DFT results

1. scheelite-type BaMoO4 (I41/a), neutral O vacancy: r2SCANh change in net magnetic moment per vacancy 0.00 Bohr magnetons
2. Y5HfN6 (C2/m), point defect Va_N^0: r²SCAN change in net magnetic moment per vacancy 0.00 Bohr magnetons
3. NaTmTe2 (R-3m), point defect Va_Te^0: r2SCAN+rVV10 (remark: 4f moments left out) change in net magnetic moment per vacancy 0.00 Bohr magnetons
4. SrP (P-62m), neutral Sr vacancy: r²SCAN change in net magnetic moment per vacancy 0.81 Bohr magnetons
5. Y2Co2Ga (Immm), neutral Y vacancy: r²SCAN change in net magnetic moment per vacancy -0.98 Bohr magnetons
6. La3Rh4Si4 (Immm), point defect Va_La^0: r²SCAN change in net magnetic moment per vacancy 0.00 Bohr magnetons
7. Ag2InAlSe4 (I-4), point defect Va_Ag^0: r²SCAN change in net magnetic moment per vacancy 0.00 Bohr magnetons
8. Sc3AgN (Pm-3m), neutral N vacancy: r²SCAN change in net magnetic moment per vacancy -7.09 Bohr magnetons
9. Cu3NbO4 (Pnma), neutral O vacancy: r²SCAN change in net magnetic moment per vacancy 0.00 Bohr magnetons
10. Sc4In3Al (Im-3m), point defect Va_In^0: r²SCAN change in net magnetic moment per vacancy 0.00 Bohr magnetons
11. ZnTi3N2 (P63/mmc), point defect Va_N^0: r²SCAN change in net magnetic moment per vacancy 0.00 Bohr magnetons
12. Ba2TeSe3 (Immm), point defect Va_Se^0: r2SCAN+rVV10 change in net magnetic moment per vacancy 0.00 Bohr magnetons